Computed values

Compound & Space group & Method & Energy above the convex hull [meV per atom] & E_coh [eV per atom] & Density [g/cc] \\
\hline
C8H8EuNO9 & No. 2 & r²SCAN+rVV10 & 198 & 5.10 & 2.61 \\